compound & system & functional & remark & log10 K$_{assoc}$ at T = 25 °C \\
\hline
ligand exchange reaction [La(H$_2$O)$_9$]³⁺ + C$_2$H$_3$O$_2$⁻ → [La(C$_2$H$_3$O$_2$)(H$_2$O)$_8$]²⁺ + H$_2$O in water & ligand, in any protonation state: acetate & PBE0-D3(BJ)/SMD//B3LYP-D4 with 12 explicit outer waters & the same calculation in ωB97M-V/SMD missed its lab check; the method's mean absolute error on like measurements is 2.2 log units & 2.6 \\